Computed values

Ti<sub>8</sub>Ta<sub>6</sub>Al [R-3] by PET-MAD-S 1.6 (machine-learned potential) => cell volume per atom 18 Å³ per atom
ZnGeO<sub>3</sub> (zinc metagermanate) [Ibam] by DFT (r2SCAN) => cell volume per atom 13 Å³ per atom
Mg<sub>3</sub>ZnIn [C2/m] by PET-OMat-S (machine-learned potential) => cell volume per atom 21 Å³ per atom
Hf2Ta2C3 [C2/m] by r2SCAN+SOC => cell volume per atom 13 Å³ per atom
Ba<sub>2</sub>Ag<sub>3</sub>PdZn<sub>4</sub> [C222] by DFT (r2SCAN) => cell volume per atom 23 Å³ per atom
TiTe<sub>3</sub> (titanium tritelluride) [P2<sub>1</sub>/m] by r2SCAN+D3(BJ) => cell volume per atom 27 Å³ per atom
BaCu<sub>2</sub>In [P6<sub>3</sub>/mmc] by DFT (r2SCAN) => cell volume per atom 25 Å³ per atom
CdHgSSe [P3m1] by PET-OMat-S (machine-learned potential) => cell volume per atom 28 Å³ per atom
Sc<sub>4</sub>Co<sub>2</sub>Au [R-3m] by DFT (r2SCAN) => cell volume per atom 18 Å³ per atom
Hf2Ni2Au [P4/mbm] by PET-OMat-S (machine-learned potential) => cell volume per atom 16 Å³ per atom
LaAlGeO5 [C2/c, monoclinic] by PBEsol+D3 => cell volume per atom 12 Å³ per atom
Sc<sub>4</sub>InAl [Amm2] by DFT (r2SCAN) => cell volume per atom 22 Å³ per atom
ScZrNi<sub>4</sub>Ga<sub>2</sub> [Amm2] by DFT (r2SCAN) => cell volume per atom 14 Å³ per atom
RhPt<sub>3</sub>In [Cmcm] by r2SCAN+D3(BJ)-ATM => cell volume per atom 16 Å³ per atom
La<sub>6</sub>AuIn<sub>2</sub> [P-62m] by DFT (r2SCAN) => cell volume per atom 32 Å³ per atom
Ta<sub>5</sub>Nb<sub>2</sub>Co<sub>6</sub> [R-3m] by MACE-MPA-0 (machine-learned potential) => cell volume per atom 14 Å³ per atom